Simulation summary

LAK on r²SCAN geometries predicts that an In atom (bonded to 6 O; 2.80 Å from the defect) at interstitial H (charge -1; as a hydroxyl; nearest metals Zn at 2.7 Å, In at 2.8 Å, In at 2.8 Å, In at 2.8 Å and Zn at 2.9 Å) in amorphous In-Ga-Zn-O (In:Ga:Zn = 5:1:3) (remark: such values missed their lab check, which had only other elements; a learned potential made the glass; it may ionize in a larger cell; metals trap two of the electrons, and in HSE06 such forms are almost never as stable as charge +1; includes a lasting rearrangement of the glass) has an indium-115 quadrupolar coupling C_Q of -299 MHz.
r²SCAN with semicore states predicts that an O atom (bonded to 2 In, 1 Ga and 1 Zn at 1.92 to 2.19 Å) in amorphous In-Ga-Zn-O (In:Ga:Zn = 2:2:1) (no defects, quench #5) (remark: such values missed their lab check; a learned potential made the glass; the sign means little, as η is near 1) has a ¹⁷O QCC (C_Q) of 1.86 MHz.
DFT-HSE06 predicts that the C vacancy in 3C-SiC (#216) (charge state +2) (remark: from a small supercell, whose images affect the defect strongly; a lower structure may have been missed; this charge state may not be the stable one) has a distance of the 4 nearest-neighbour Si atoms from the vacant lattice site of 2.00 Å.
r²SCAN+rVV10 gives the reaction O-H* + HfCpCl3 → O-Hf(C5H5)Cl2* + HCl (HfCpCl3 = trichloro(cyclopentadienyl)hafnium) on amorphous SiO2 surface with an OH density of 4.1 nm⁻² (simulation cell cross-section 1.45 nm²) (remark: one patch of a glass that a learned potential made; the slab has a lower form) a QTAIM charge of the reacting O atom at the transition state of -1.49 e, a QTAIM charge of the reacting H atom at the transition state of 0.47 e, a QTAIM charge of the reacting Hf atom at the transition state of 2.41 e and a QTAIM charge of the reacting Cl atom at the transition state of -0.52 e.
DD-r²SCAN predicts that Co incorporated on the Ga sublattice in GaN (most stable configuration of each charge state) (remark: not checked against measurements) has a lowest principal elastic dipole moment at charge -1 and EF = Ev (positive sign: defect expands the lattice) of 1.9 eV, an intermediate principal value of the force dipole tensor (elastic dipole, positive for dilation of the crystal) in the -1 charge state, EF at the valence band top of 1.9 eV and a highest principal component of the elastic dipole tensor, P_max (charge state -1, Fermi level at the valence band maximum, positive for expansion of the host) of 4.5 eV.
DFT-r2SCAN predicts that C migration by the vacancy mechanism in diamond cubic Si (Fd-3m) (path: the lowest for long-range travel, on Si's site, paired with a vacancy of Si, charge 0) (remark: a change of spin could lower the barrier; a rival form or path lies close; this method missed its lab check) has an activation energy for migration under hydrostatic strain, volume change -1.5% of 2.639 eV, an activation energy for migration under hydrostatic strain, volume change +1.5% of 2.591 eV, a migration energy at -2% biaxial strain in the (001) plane for the most favorable orientation of 2.692 eV, a migration energy at +2% biaxial strain in the (001) plane for the most favorable orientation of 2.446 eV, a minimum hopping barrier among orientations at ε = -1% under uniaxial stress σ ∥ [110] of 2.728 eV and a minimum hopping barrier among orientations at ε = +1% under uniaxial stress σ ∥ [110] of 2.542 eV.
DFT-r2SCAN gives zb-GaN with 18.8% of the cations replaced by Be and 6.25% of the N sites left vacant for charge compensation (σ = 0, single SQS configuration, Ga39Be9N45) (remark: not checked against measurements) a unit-cell dimension a of 4.439 Å.
RPBE-D3//r²SCAN+rVV10 gives XeF2 on Si0.5Ge0.5(100)-(2×1):Cl, one Cl on every dimer atom (molecularly adsorbed at 0.82 per nm²) (remark: not checked against measurements; one random arrangement of the alloy; at best metastable, as a reacted form is lower in r2SCAN+rVV10) a binding energy to the surface (negative if bound) of -0.18 eV.
PBEsol on HSE06 geometries predicts that P incorporated on the O sublattice in monoclinic HfO2 (charge +2, spin 1/2, on the O site with 3 Hf at a mean 2.08 Å, about C1 symmetry, nucleus: O with 4 Hf at 2.12 to 2.28 Å, 2.77 Å from the atom with the most spin) (remark: this charge is never the stable one) has an isotropic ¹⁷O HFCC of -14.1 MHz, an anisotropic ¹⁷O hyperfine coupling constant b (A∥ = a + 2b) of -5.61 MHz, a nuclear quadrupole coupling constant of ¹⁷O of 0.65 MHz and a net spin within the atom's Voronoi cell of 0.043 electrons.
optB88-vdW//rev-vdW-DF2 gives HCOOH* → HCOO* + H* on Cp-precovered Rh(111) (1.9 Cp/nm²) (cell cross-section 1.57 nm^2) (remark: the same calculation in rev-vdW-DF2 missed its lab check on clean surfaces' barriers; any barrier to entering the layer is left out) an ETS − E(gas-phase reactant) of -0.51 eV.
RPA+rSE@PBEsol//r²SCAN+rVV10 gives AlMe3 adsorbed on hydroxylated bixbyite In2O3(111), with 3.4 bridging OH per nm² (molecularly adsorbed at 0.56 per nm²) (remark: not checked against measurements; counts from the monomer, though the vapour can be largely dimers; at best metastable, as a reacted form is lower in r2SCAN+rVV10) a binding energy to the surface (negative if bound) of -2.00 eV.
HSE06 + Boltzmann transport with a constant mean free path predicts that cubic MgSr (#221) (r2SCAN-relaxed structure) (remark: the same calculation in r2SCAN missed its lab check) has an initial slope dρ_H/dB of the ordinary Hall resistivity at 295 K (negative if electron-like) of 1.05 ×10⁻¹⁰ m³/C.